scandium orthoaluminate (ScAlO3) (space group #11), (010) slab, 6.5 Å thick layer | MACE-MPA-0 (machine-learned potential) | surface energy per unit area 1.4 J m-2